First-principles data

bond scission of adsorbed SiHI3 that gives SiHI2* and I* on molybdenum (321) | r2SCAN+rVV10//rev-vdW-DF2 (remark: the same calculation in rev-vdW-DF2 missed its lab check; it probably has a faster way to split; no saddle, as the path falls straight to the products; a reactant or product has no intact minimum; further bonds break past the saddle) | energy of the proposed path's top relative to the gas-phase reactant -5.69 eV
the reaction Ir(CH2CHCH2)3* → Ir(CH2CHCH2)2(CH2CHCH)* + H* on Ir(111) | RPBE//rev-vdW-DF2 (remark: the barrier may be too low, as DFT didn't follow the whole path; no saddle, as the path falls straight to the products) | energy of the proposed path's top relative to the gas-phase reactant 1.07 eV